Computed values

Sn<sub>Ti</sub>[0] (site 2 of 3) in N6 Sn1 Ti5 [C2/m] (24-atom supercell, referenced to the pure elements) was studied in GGA-PBE, where its formation enthalpy equals 6.7 eV.

Within GGA-PBE, a neutral Cs interstitial in cubic CsHgCl3 [Pm-3m] (40-atom cell, from the pure elements) (remark: doubtful: it includes the strain energy of another functional's geometry) is found to have a formation enthalpy of -0.9 eV.

Within GGA-PBEsol, O<sub>i</sub>[0] in Co2 Sb1 [P4/nmm] (24-atom host supercell, Co-rich regime) (remark: doubtful) is found to have a formation enthalpy of 0.8 eV.

V<sub>Al</sub>[0] (next to 6 Al, 2 Ru, 1 Ta and 3 Ti) in Al8 Ru1 Ta1 Ti2 [Amm2] (36-atom supercell, referenced to the pure elements) was studied in PET-MAD-S 1.6 (machine-learned potential), where its formation enthalpy equals 1.9 eV.

A neutral H interstitial in W2MoSi6 [Fmmm] (27-atom cell, from the pure elements) was studied in MACE-MPA-0 (machine-learned potential), where its formation enthalpy equals 1.2 eV.

V<sub>N</sub>[0] in B1 Br1 N2 Sr2 [R-3m] (24-atom supercell, referenced to the pure elements) was studied in MACE-MPA-0 (machine-learned potential), where its formation enthalpy equals 3.3 eV.

V<sub>Sn</sub>[0] (site 1 of 3) in Ge5 Sn3 [R3m] (32-atom host supercell, Ge-rich regime) was studied in DFT-LDA (remark: doubtful: it includes the strain energy of another functional's geometry), where its formation enthalpy equals 2.5 eV.

V<sub>Ba</sub>[0] in cubic BaZrO<sub>3</sub> (40-atom supercell, referenced to the pure elements) was studied in PET-OMat-S (machine-learned potential), where its formation enthalpy equals 7.9 eV.

V<sub>Co</sub>[0] (next to 8 Fe, 3 Ni and 1 Pd) in Co3 Fe6 Ni2 Pd1 [Cmmm] (24-atom supercell, referenced to the pure elements) was studied in MACE-MPA-0 (machine-learned potential), where its formation enthalpy equals 1.6 eV.

H<sub>i</sub>[0] in Al1 Ga1 Mg1 O4 [Imma] (28-atom supercell, referenced to the pure elements) was studied in r²SCAN (remark: doubtful: it includes the strain energy of another functional's geometry), where its formation enthalpy equals 3.9 eV.

H<sub>i</sub>[0] in Mo1 Ta1 W1 [I4mm] (27-atom supercell, referenced to the pure elements) was studied in r²SCAN (remark: doubtful), where its formation enthalpy equals 0.3 eV.

V<sub>Zr</sub>[0] (site 1 of 2) in C2 Ca3 Sn2 Zr3 [P-4m2] (30-atom supercell, referenced to the pure elements) was studied in PET-OMat-S (machine-learned potential), where its formation enthalpy equals 1.5 eV.

Within r²SCAN, V<sub>Cu</sub>[0] in Ag1 Cu1 S1 [Cmcm] (24-atom supercell, referenced to the pure elements) is found to have a formation enthalpy of 0.3 eV.

V<sub>Ge</sub>[0] (site 3 of 3) in Ge3 Si5 [P3m1] (32-atom host supercell, Ge-rich regime) was studied in GGA-PBEsol, where its formation enthalpy equals 3.0 eV.

Ge<sub>i</sub>[0] in As1 Ge1 P1 Sn1 [Cm] (36-atom supercell, referenced to the pure elements) was studied in GGA-PBE (remark: doubtful: it includes the strain energy of another functional's geometry), where its formation enthalpy equals 2.0 eV.

Within r²SCAN+rVV10, V<sub>Te</sub>[0] (next to 3 Ge and 3 Sb) in Bi1 Ge1 Sb1 Te4 [R3m] (28-atom supercell, referenced to the pure elements) is found to have a formation enthalpy of 2.2 eV.

Within GGA-PBE, V<sub>Ti</sub>[0] in Lu1 Si1 Ti1 [P4/nmm] (24-atom supercell, referenced to the pure elements) is found to have a formation enthalpy of 2.6 eV.

A neutral Si-on-Ge antisite (site 3 of 5) in SnSi4Ge5 [Cm] (30-atom cell, from the pure elements) was studied in DFT-LDA (remark: doubtful: it includes the strain energy of another functional's geometry), where its formation enthalpy equals 0.0 eV.

V<sub>Mo</sub>[0] in Mo1 Se1 Te3 W1 [P3m1] (24-atom supercell, referenced to the pure elements) was studied in GGA-PBE (remark: doubtful: it includes the strain energy of another functional's geometry), where its formation enthalpy equals 3.5 eV.

Within GGA-PBEsol, V<sub>Li</sub>[0] in F6 Li1 Nb1 [R-3] (32-atom supercell, referenced to the pure elements) is found to have a formation enthalpy of 8.0 eV.

Within SevenNet-0 (machine-learned potential), V<sub>Se</sub>[0] in Ca4 Se1 Te3 [Pm-3m] (32-atom supercell, referenced to the pure elements) is found to have a formation enthalpy of 2.6 eV.

V<sub>O</sub>[0] in alpha-PbO [P4/nmm] (32-atom host supercell, Pb-rich regime) was studied in GGA-PBE (remark: doubtful: it includes the strain energy of another functional's geometry), where its formation enthalpy equals 1.1 eV.

A neutral Al-on-Ni antisite (9-fold site) in YNiAl [P-62m] (27-atom cell, from the pure elements) was studied in MACE-MPA-0 (machine-learned potential), where its formation enthalpy equals 0.5 eV.

Cu<sub>Sn</sub>[0] (next to 3 Au and 3 Cu) in Au1 Cu1 Sn2 [P-6m2] (32-atom supercell, referenced to the pure elements) was studied in GGA-PBE (remark: doubtful), where its formation enthalpy equals 1.1 eV.